Computed values

compound & space group & case & method & result \\
\hline
Ge$_3$Pb$_4$Si & R3m & - & r2SCAN meta-GGA & DOS near E$_F$ (about ±0.2 eV) 0.362 states/eV per atom \\
Pt$_5$CuSi (platinum copper silicide) & P4/mmm & in the Pt$_5$AgSi lattice & DFT-LDA & DOS near E$_F$ (about ±0.2 eV) 0.823 states/eV per atom \\
STaTe$_3$Ti & P3m1 & - & HSE06 hybrid DFT & DOS near E$_F$ (about ±0.2 eV) 0.521 states/eV per atom \\
BaAgCuSb2 & P4/nmm & - & AM05 & DOS near E$_F$ (about ±0.2 eV) 0.363 states/eV per atom \\
Rb$_2$Au$_2$HfTe$_4$ (rubidium gold hafnium telluride) & C2/m & - & r2SCAN meta-GGA & DOS near E$_F$ (about ±0.2 eV) 0.094 states/eV per atom \\
AlB2-type TiU$_2$ & - & - & HSE06 hybrid DFT & DOS near E$_F$ (about ±0.2 eV) 0.871 states/eV per atom; Fermi-surface average of v$_F$ 3.433 10⁵ m/s \\
TiTa$_2$Se$_4$ (titanium tantalum selenide) & C2/m & - & SCAN & DOS near E$_F$ (about ±0.2 eV) 0.491 states/eV per atom; near-E$_F$ spin polarization 38.15 %; maximum spin magnetic moment on a single atom 1.157 μB \\
Pd-Mn compound Pd$_8$Mn & I4/mmm & - & PBEsol+SOC & DOS near E$_F$ (about ±0.2 eV) 1.413 states/eV per atom; maximum spin magnetic moment on a single atom 3.866 μB; magnitude of the largest atomic orbital magnetic moment 0.015 μB \\
Cu-Ag compound Cu$_2$Ag$_7$ & P$\bar{3}$1m & under 12 GPa & r2SCAN meta-GGA & DOS near E$_F$ (about ±0.2 eV) 0.217 states/eV per atom \\
C$_2$Cr$_2$N$_3$Zr$_3$ & I4mm & - & r2SCAN meta-GGA & DOS near E$_F$ (about ±0.2 eV) 0.252 states/eV per atom; near-E$_F$ spin polarization 45.50 %; maximum spin magnetic moment on a single atom 3.080 μB \\
CsCl-type AlIr & - & under 4 GPa & revTPSS & DOS near E$_F$ (about ±0.2 eV) 0.264 states/eV per atom; Fermi-surface average of v$_F$ 4.545 10⁵ m/s \\
Zn-Ni compound ZnNi$_5$ & Cmmm & in the MgNi$_5$ lattice & DFT (PBEsol) & DOS near E$_F$ (about ±0.2 eV) 1.324 states/eV per atom; near-E$_F$ spin polarization -61.80 %; maximum spin magnetic moment on a single atom 0.438 μB; E$_{MAE}$ (easy axis > 0) -0.012 meV atom⁻¹; volumetric magnetocrystalline anisotropy K$_{mc}$ (positive for easy axis, negative for easy plane) -0.179 MJ/m³; orbital moment of the most magnetic element 0.033 μB \\